{"formula": "the gas-phase dissociation MoCl2I → MoClI + Cl", "xc": "r²SCAN-D4//ωB97X-D3(BJ)", "remark": "not checked against measurements", "bond dissociation energy at 0 K [eV]": 4.01}